First-principles data

spinel Ni₂GeO₄, temperature: 300 by Boltzmann equation in PET-OMat, on a structure that the potential relaxed and DFT didn't (remark: without scattering by spins) -> mean lattice thermal conductivity at 300 K by the Boltzmann equation in a learned potential 28.22 W/(m K), lattice thermal conductivity in its best direction at 300 K by the Boltzmann equation in a learned potential 28.22 W/(m K), lattice thermal conductivity in its worst direction at 300 K by the Boltzmann equation in a learned potential 28.22 W/(m K), ratio of the best direction's lattice thermal conductivity to the worst's at 300 K by the Boltzmann equation in a learned potential 1.00, mean lattice thermal conductivity with one isotope of each element at 300 K by the Boltzmann equation in a learned potential 29.49 W/(m K), lattice thermal conductivity along a at 300 K by the Boltzmann equation in a learned potential 28.22 W/(m K)
Bi2Se (space group P-3m1), (10-13) surface by r²SCAN+rVV10 -> surface energy 0.36 J/m²
RhTl₃F₆ (space group Fm3̄m) by r²SCAN+rVV10 -> density 7.60 g/cm³, energy above competing phases 33 meV/atom, cohesive energy 3.73 eV/atom
Co₄Sc₃P₄ (space group Immm) by DFT-PBEsol -> net magnetic moment 0.00 μB per atom